DFT results

- Fe7InN2 in Fm-3m: PBEsol+DMFT largest paramagnetic-state d-shell local moment at long times 2.804 μ_B, largest instantaneous d-electron local moment 2.943 μ_B
- GaRuMnTa in F-43m, Va_Mn^0, periodic cell with 32 atoms: PBEsol+DMFT largest paramagnetic-state d-shell local moment at long times 2.523 μ_B, largest instantaneous d-electron local moment 2.927 μ_B
- Co2AlSi, (110) film, about 8 Å thick (on the ordered crystal's own axes): PBEsol+DMFT largest paramagnetic-state d-shell local moment at long times 0.316 μ_B, largest instantaneous d-electron local moment 1.376 μ_B, mass enhancement m*/m 1.536
- SnCrO4 in I-4m2, (100)-oriented surface, slab thickness = 3.8 Å: PBEsol+DMFT largest paramagnetic-state d-shell local moment at long times 1.923 μ_B, largest instantaneous d-electron local moment 2.312 μ_B, mass enhancement m*/m 3.772
- Al4PtCo2 in C2/m: PBEsol+DMFT largest paramagnetic-state d-shell local moment at long times 0.098 μ_B, largest instantaneous d-electron local moment 1.312 μ_B, mass enhancement m*/m 1.235
- AlIrNbLi in F-43m, Li_Ir^0, periodic cell with 32 atoms: PBEsol+DMFT largest paramagnetic-state d-shell local moment at long times 0.171 μ_B, largest instantaneous d-electron local moment 1.777 μ_B
- manganese(II) bromide (MnBr2) in P6_3mc, Va_Mn^0, periodic cell with 24 atoms: PBEsol+DMFT largest paramagnetic-state d-shell local moment at long times 4.868 μ_B, largest instantaneous d-electron local moment 4.881 μ_B
- Ni7Pd3 in C2/m, (100)-oriented surface, slab thickness = 12.7 Å: PBEsol+DMFT largest paramagnetic-state d-shell local moment at long times 0.809 μ_B, largest instantaneous d-electron local moment 1.045 μ_B, mass enhancement m*/m 3.001
- cobalt monogermanide (CoGe) in Pnma, (100)-oriented surface, slab thickness = 13.4 Å: PBEsol+DMFT largest paramagnetic-state d-shell local moment at long times 0.784 μ_B, largest instantaneous d-electron local moment 1.556 μ_B, mass enhancement m*/m 2.128
- Cr6TiP4 in P-6m2, As_P (6-fold site), 12.5% As substitution: PBEsol+DMFT largest paramagnetic-state d-shell local moment at long times 0.659 μ_B, largest instantaneous d-electron local moment 2.059 μ_B
- Pt2Co in I4/mmm, (110)-oriented surface, slab thickness = 9.6 Å: PBEsol+DMFT largest paramagnetic-state d-shell local moment at long times 1.832 μ_B, largest instantaneous d-electron local moment 2.005 μ_B
- RhRuZrHf in F-43m, Va_Hf^0, periodic cell with 32 atoms: PBEsol+DMFT largest paramagnetic-state d-shell local moment at long times 0.104 μ_B, largest instantaneous d-electron local moment 1.474 μ_B
- Co2CuSi2 in P4/mbm, Ga substituting for Si, 1 in 12: PBEsol+DMFT largest paramagnetic-state d-shell local moment at long times 0.083 μ_B, largest instantaneous d-electron local moment 1.308 μ_B
- NiBaSi in P4/nmm: PBEsol+DMFT largest paramagnetic-state d-shell local moment at long times 0.059 μ_B, largest instantaneous d-electron local moment 0.980 μ_B, mass enhancement m*/m 1.100
- Ni9Mn2Sb in P4/mmm: PBEsol+DMFT largest paramagnetic-state d-shell local moment at long times 3.406 μ_B, largest instantaneous d-electron local moment 3.595 μ_B
- RuNbZrC in P-6m2: PBEsol+DMFT largest paramagnetic-state d-shell local moment at long times 0.095 μ_B, largest instantaneous d-electron local moment 1.674 μ_B
- chalcopyrite silver aluminum telluride, Fe_Ag, 1/8 substitution: PBEsol+DMFT largest paramagnetic-state d-shell local moment at long times 2.878 μ_B, largest instantaneous d-electron local moment 2.924 μ_B
- Pd5MnMg4 in P4/mmm: PBEsol+DMFT (remark: not the ground state) largest paramagnetic-state d-shell local moment at long times 3.944 μ_B, largest instantaneous d-electron local moment 4.018 μ_B
- Au2Rh3IrLa4 in Cm: PBEsol+DMFT largest paramagnetic-state d-shell local moment at long times 0.056 μ_B, largest instantaneous d-electron local moment 1.192 μ_B, mass enhancement m*/m 1.044
- Ir3Ru2NiBa3As6 in F222: PBEsol+DMFT largest paramagnetic-state d-shell local moment at long times 0.140 μ_B, largest instantaneous d-electron local moment 1.466 μ_B, mass enhancement m*/m 1.085
- Pd2Ag6Ru in Immm: PBEsol+DMFT largest paramagnetic-state d-shell local moment at long times 1.373 μ_B, largest instantaneous d-electron local moment 1.893 μ_B, mass enhancement m*/m 2.243
- Mn2SrSb2 in P-3m1, S_Sb, 1/12 substitution: PBEsol+DMFT largest paramagnetic-state d-shell local moment at long times 4.748 μ_B, largest instantaneous d-electron local moment 4.776 μ_B
- Ni8PdFeMn2 in Amm2: PBEsol+DMFT largest paramagnetic-state d-shell local moment at long times 3.637 μ_B, largest instantaneous d-electron local moment 3.777 μ_B
- Pd2FeSe2 in Ibam: PBEsol+DMFT largest paramagnetic-state d-shell local moment at long times 0.599 μ_B, largest instantaneous d-electron local moment 1.885 μ_B, mass enhancement m*/m 1.649
- V2Ni2SrO8 in R-3, S_O (4-fold site), 1/32 substitution: PBEsol+DMFT largest paramagnetic-state d-shell local moment at long times 1.827 μ_B, largest instantaneous d-electron local moment 1.879 μ_B
- NiMnF6 in R-3: PBEsol+DMFT largest paramagnetic-state d-shell local moment at long times 2.958 μ_B, largest instantaneous d-electron local moment 3.081 μ_B
- VZr4Hf3N8 in R-3m, Va_Zr^0 (site 2 of 2), periodic cell with 32 atoms: PBEsol+DMFT largest paramagnetic-state d-shell local moment at long times 2.241 μ_B, largest instantaneous d-electron local moment 2.604 μ_B
- ScCoCuIn in F-43m: PBEsol+DMFT largest paramagnetic-state d-shell local moment at long times 0.685 μ_B, largest instantaneous d-electron local moment 1.494 μ_B
- Ni2Fe in I4_1/amd: PBEsol+DMFT largest paramagnetic-state d-shell local moment at long times 2.433 μ_B, largest instantaneous d-electron local moment 2.692 μ_B
- GaCo7 in Fm-3m, Va_Co^0 (next to 12 Co), periodic cell with 32 atoms: PBEsol+DMFT largest paramagnetic-state d-shell local moment at long times 0.714 μ_B, largest instantaneous d-electron local moment 1.594 μ_B
- BiRuPb2O6, (001)-oriented slab, thickness t ≈ 8 Å (ordered-cell indices), Sr substitution at the outermost Pb sites: PBEsol+DMFT largest paramagnetic-state d-shell local moment at long times 2.334 μ_B, largest instantaneous d-electron local moment 2.656 μ_B
- Al5Ni2Co2Ru in Cm: PBEsol+DMFT largest paramagnetic-state d-shell local moment at long times 0.474 μ_B, largest instantaneous d-electron local moment 1.368 μ_B, mass enhancement m*/m 1.533